{"formula": "Y3IrO", "sg": "Cmcm, no. 63", "xc": "r2SCAN", "Wulff shape elongation": 1.02, "flatness of the Wulff polyhedron": 1.18, "Wulff area fraction of the main facet family [%]": 35, "mean specific surface energy of the Wulff polyhedron [J/m^2]": 1.047, "nanoparticle formation energy (size 5 nm) [eV per atom]": -1.514, "equilibrium morphology sphericity": 0.94}
{"formula": "orthorhombic copper germanium selenide", "xc": "r2SCAN+rVV10", "Wulff shape elongation": 1.01, "flatness of the Wulff polyhedron": 1.112, "Wulff area fraction of the main facet family [%]": 28, "mean specific surface energy of the Wulff polyhedron [J/m^2]": 0.51, "nanoparticle formation energy (size 5 nm) [eV per atom]": -0.195, "equilibrium morphology sphericity": 0.92}